First-principles data

hexagonal Al3Ir2La (P6/mmm) by GGA-PBEsol (remark: without LO-TO splitting) => top zone-centre optical mode 439 cm-1
rhombohedral InZnPdBa (R3m) by r2SCAN meta-GGA (remark: without LO-TO splitting) => top zone-centre optical mode 178 cm-1